Computed values

With DFT (LDA), we obtain for the (110) surface of MoSi2-type Ti2Pd [I4/mmm] (4.4 Å film) (remark: doubtful: it includes the strain energy of another functional's geometry) a specific surface energy of 2.31 J m-2.

Calculations on wurtzite BP (10-10) (13.8 Å film) with SCAN (remark: doubtful: it includes the strain energy of another functional's geometry) yield a specific surface energy of 1.59 J m-2.

With DFT (PBE), we obtain for WC-type NbN (11-20) (8.8 Å film) (remark: doubtful: it includes the strain energy of another functional's geometry) a specific surface energy of 2.90 J m-2.

Calculations on zinc-blende InN (110) (5.3 Å film) with DFT (r2SCAN) yield a specific surface energy of 1.57 J m-2.

Calculations on Pd2GaSb (100) [#31] (7.5 Å film) with DFT (PBEsol) yield a specific surface energy of 1.15 J m-2.

With DFT (r2SCAN), we obtain for GaAl2N2As (100) [#119] (6.8 Å film) (remark: doubtful: it includes the strain energy of another functional's geometry) a specific surface energy of 0.95 J m-2.

With revPBE, we obtain for CsCl-type LiAg (110) (11.2 Å film) (remark: doubtful: it includes the strain energy of another functional's geometry) a specific surface energy of 0.51 J m-2.

With DFT (LDA), we obtain for BAlN2 (010) [#31] (15.1 Å film) (remark: doubtful: it includes the strain energy of another functional's geometry) a specific surface energy of 6.14 J m-2.

Calculations on Sr2CN2Cl2 (010) [#12] (6.3 Å film) with PET-OMat-S (machine-learned potential) yield a specific surface energy of 0.43 J m-2.

Calculations on CoPd (100) [#59] (5.3 Å film) with PET-OMat-S (machine-learned potential) yield a specific surface energy of 1.77 J m-2.

With PET-OMAD-S (machine-learned potential), we obtain for the (100) surface of Ga3AsSb2 [Imm2] (8.6 Å film) a specific surface energy of 0.53 J m-2.

Calculations on the (0001) surface of hexagonal Na3P [P63/mmc] (8.8 Å film) with MACE-MPA-0 (machine-learned potential) yield a specific surface energy of 0.35 J m-2.